Simulation summary

the short-circuited Mo(110)/Pca2_1-Hf0.5Zr0.5O2(001)/Mo(110) heterostructure (8 cation planes thick, ordered alloy, bcc Mo strained to fit the film, abrupt single-domain model, polarization counted from cubic fluorite, with 1 O removed for each outermost cation at its top interface, polarized toward the top interface, planes counted from the interface that the polarization points away from) was studied in r2SCAN+rVV10 (remark: not checked against measurements), where its out-of-plane polar cation–anion displacement δ_z in cation plane 2 equals 0.22 Å, its out-of-plane polar cation–anion displacement δ_z in cation plane 3 equals 0.24 Å, its out-of-plane polar cation–anion displacement δ_z in cation plane 4 equals 0.24 Å, its out-of-plane polar cation–anion displacement δ_z in cation plane 5 equals 0.24 Å, its out-of-plane polar cation–anion displacement δ_z in cation plane 6 equals 0.23 Å and its out-of-plane polar cation–anion displacement δ_z in cation plane 7 equals 0.22 Å.